DFT results

Compound & Space group & Case & Method & Remark & Isotropic ²⁷Al hyperfine coupling a [MHz] & Axial ²⁷Al hyperfine coupling b (A∥ = a + 2b) [MHz] \\
\hline
alpha-Al₂O₃ & R3̄c & La_Al, charge +1, spin 1/2, about C1 symmetry, nucleus: Al with 6 O at 1.84 to 1.98 Å, 1.88 Å from the atom with the most spin & PBEsol on HSE06 geometries & the isotropic part lacks core polarization & -7.98 & 0.57 \\
wurtzite AlN & P6₃mc & P_Al, charge -3, spin 1/2, about C1 symmetry, nucleus: Al with 4 N at 1.85 to 1.90 Å, 5.64 Å from the atom with the most spin & r2SCAN on HSE06 geometries & this charge is never the stable one; rough, as it's sensitive to the k-mesh; the isotropic part lacks core polarization & 10.3 & 0.30 \\